{"formula": "Ti3VFe4Co4Si4", "sg": "Fm-3m", "xc": "r2SCAN", "E_form [eV/atom]": -0.54}
{"formula": "iron scandium ruthenium oxide FeScRuO5", "sg": "I4/mmm", "xc": "r²SCAN+U", "E_form [eV/atom]": -1.97}
{"formula": "barium silicide Ba6Si", "sg": "P2_1/c", "xc": "r2SCAN", "E_form [eV/atom]": -0.17}
{"formula": "yttrium aluminum nitride YAl4N5", "sg": "Cmc2_1", "xc": "r2SCAN", "E_form [eV/atom]": -1.56}
{"formula": "barium zinc tungsten telluride BaZnW2Te6", "sg": "P-1", "xc": "r2SCAN", "E_form [eV/atom]": -0.52}
{"formula": "MgSi5", "sg": "Cmcm", "xc": "r2SCAN", "E_form [eV/atom]": 0.02}
{"formula": "mercury zinc telluride Hg2ZnTe3", "sg": "Cc", "xc": "r²SCAN+rVV10", "E_form [eV/atom]": -0.28}
{"formula": "lanthanum zinc nickel sulfide La2ZnNiS6", "sg": "P1", "xc": "r²SCAN+rVV10", "E_form [eV/atom]": -1.53}
{"formula": "BC3N", "sg": "R3m", "xc": "r2SCAN", "E_form [eV/atom]": -0.35}
{"formula": "strontium zirconium selenide Sr3ZrSe5", "sg": "C2/m", "xc": "r2SCAN", "E_form [eV/atom]": -2.08}
{"formula": "Ti4CoIr intermetallic", "sg": "C2/m", "xc": "r2SCAN", "E_form [eV/atom]": -0.52}
{"formula": "cubic perovskite MoBaO3", "xc": "r2SCAN", "E_form [eV/atom]": -2.64, "observed": "formation enthalpy = -1234 kJ/mol, or -2.558 eV/atom"}
{"formula": "magnesium molybdenum selenide MgMo2Se7", "sg": "P2_1", "xc": "r²SCAN+rVV10", "E_form [eV/atom]": -0.70}
{"formula": "GeRuSiO6", "sg": "P-42_1m", "xc": "r2SCAN", "E_form [eV/atom]": -1.94}
{"formula": "molybdenum nickel phosphide MoNiP", "sg": "P-62m", "xc": "r2SCAN", "E_form [eV/atom]": -0.58}
{"formula": "ruthenium niobium oxide RuNbO4", "sg": "I4_1md", "xc": "PBEsol", "E_form [eV/atom]": -1.96}
{"formula": "ZrCo2Ag", "sg": "P4/nmm", "xc": "r2SCAN", "E_form [eV/atom]": -0.04}
{"formula": "Er2Cs3Br3Cl6", "sg": "P-3m1", "xc": "r²SCAN+rVV10", "E_form [eV/atom]": -2.44}
{"formula": "strontium ruthenium oxide SrRu2O4", "sg": "I4_1", "xc": "r2SCAN", "E_form [eV/atom]": -1.60}
{"formula": "Hf2GeN4", "sg": "Pnma", "xc": "r2SCAN", "E_form [eV/atom]": -1.08}
{"formula": "LiHf2O6B", "sg": "P2_1/c", "xc": "r2SCAN", "E_form [eV/atom]": -3.26}
{"formula": "chromium sulfide CrS", "sg": "P6_3/mmc", "xc": "r2SCAN", "E_form [eV/atom]": -0.89, "observed": "CrS (phase not stated): formation enthalpy = -37.2 kcal/mol, or -0.807 eV/atom (298 K)"}
{"formula": "RuSi2O7", "sg": "P-1", "xc": "r²SCAN+rVV10", "E_form [eV/atom]": -2.16}
{"formula": "Ti3NiN", "sg": "Cmcm", "xc": "r2SCAN", "E_form [eV/atom]": -1.06}